Calculated properties

* hydrogen loss from adsorbed CH3CH2I (CH3CH2I* → CH3CHI* + H*) on the Ir(111) slab carrying 1.9 preadsorbed C5H4Me groups per nm², in-plane cell area 1.61 nm²: r²SCAN+rVV10//rev-vdW-DF2 (remark: the same calculation in rev-vdW-DF2 missed its lab check on clean surfaces' barriers; the barrier may be too high, as the path starts above the reactants' lowest state) Ea from the adsorbed reactant 1.00 eV, activation energy of the reverse reaction from the separately adsorbed products 1.34 eV
* Al(CH3CH(CH2)CH3)2* → Al(CH3CH(CH2)CH3)* + CH3CH(CH2)CH3* on Al-terminated NiAl(100): RPBE//rev-vdW-DF2 (remark: the saddle has no imaginary mode on a rigid slab; the barrier may be too low, as DFT didn't follow the whole path) Ea from the adsorbed reactant 0.10 eV